Calculations on dissociative electron ionisation of isolated PH2(CF3) (products: PH2, CF3⁺, 2 e⁻) with ωB97M-V//ωB97X-D3(BJ) (remark: not checked against measurements) yield a 0 K thermochemical threshold energy of 12.07 eV.
With ωB97M-V//ωB97X-D3(BJ), we obtain for the gas-phase ion-pair formation e⁻ + TaF5(C2H4) → TaF5⁻ + C2H4⁺ + e⁻ (remark: not checked against measurements) a 0 K thermochemical threshold energy of 9.50 eV.
Calculations on the gas-phase dissociative electron attachment e⁻ + SnCl2(OEt) → SnCl(OEt) + Cl⁻ with B2GP-PLYP-D3(BJ)//ωB97X-D3(BJ) (remark: not checked against measurements) yield a 0 K thermochemical threshold energy of -1.81 eV.
With r2SCAN-D4//ωB97X-D3(BJ), we obtain for the gas-phase dissociative ionization e⁻ + InHF → InH + F⁺ + 2 e⁻ (remark: not checked against measurements) a 0 K thermochemical threshold energy of 21.34 eV.
With ωB97M-V//ωB97X-D3(BJ), we obtain for the gas-phase dissociative electron attachment e⁻ + Et2S2 → CH3CH2SSCH2⁻ + CH3 (parent molecule: diethyl disulfide) (remark: not checked against measurements) a 0 K thermochemical threshold energy of 2.08 eV.
Calculations on gas-phase negative ion formation via e⁻ + AlHBr2 → AlBr2⁻ + H with ωB97M-V//ωB97X-D3(BJ) (remark: not checked against measurements) yield a 0 K thermochemical threshold energy of 0.95 eV.
Calculations on electron-impact ion-pair formation from gas-phase FeOF2 giving FeF2⁺ and O⁻ with CCSD(T)//ωB97X-D3(BJ) (remark: not checked against measurements; some of this molecule's thresholds have a large triples correction) yield a 0 K thermochemical threshold energy of 11.72 eV.
With CCSD(T)//ωB97X-D3(BJ), we obtain for the gas-phase dissociative electron attachment e⁻ + HfCpH → HfCp + H⁻ (remark: not checked against measurements; a ground state's spin is unsure; a structure keeps a stray imaginary mode; spin-contaminated) a 0 K thermochemical threshold energy of 2.22 eV.
Calculations on the gas-phase dissociative ionization e⁻ + CCl2I2 → CClI2⁺ + Cl + 2 e⁻ with ωB97M-V//ωB97X-D3(BJ) yield a 0 K thermochemical threshold energy of 10.52 eV.
With ωB97M-V//ωB97X-D3(BJ), we obtain for the gas-phase dissociative ionization e⁻ + Se(OH)(OiPr) → Se(OiPr)⁺ + OH + 2 e⁻ (remark: not checked against measurements) a 0 K thermochemical threshold energy of 11.22 eV.
With r2SCAN-D4//ωB97X-D3(BJ), we obtain for the gas-phase dissociative ionization e⁻ + FeCpEt(CO) → FeCp(CO)⁺ + C2H5 + 2 e⁻ (remark: not checked against measurements; a ground state's spin is unsure) a 0 K thermochemical threshold energy of 9.35 eV.
Calculations on gas-phase negative ion formation via e⁻ + OsOCl → OsCl⁻ + O with CCSD(T)//ωB97X-D3(BJ) (remark: not checked against measurements; some of this molecule's thresholds have a large triples correction) yield a 0 K thermochemical threshold energy of 4.21 eV.